A H_i center in B2TeF6 (space group C2, no. 5) was studied in the study of a defect in HSE06 (with r2SCAN+rVV10's lattice and size correction), where its formation energy of interstitial H⁺ at the valence-band top, from H2 gas, by HSE06 equals 1.07 eV.
A H_i center in Li12Hg5CdSi6O24 (space group Pm, no. 6) was studied in the study of a defect in HSE06 (with r2SCAN's lattice and size correction), where its formation energy of interstitial H⁺ at the valence-band top, from H2 gas, by HSE06 equals -1.51 eV.
Interstitial H in K2HgCdF6 (space group P21/c) was studied in the study of a defect in HSE06 (with r2SCAN+rVV10's lattice and size correction), where its formation energy of interstitial H⁺ at the valence-band top, from H2 gas, by HSE06 equals -2.09 eV.
Interstitial H in Ag20Ge10OS20 (space group P-1) was studied in the study of a defect in HSE06 (with r2SCAN's lattice and size correction), where its formation energy of interstitial H⁺ at the valence-band top, from H2 gas, by HSE06 equals 0.37 eV.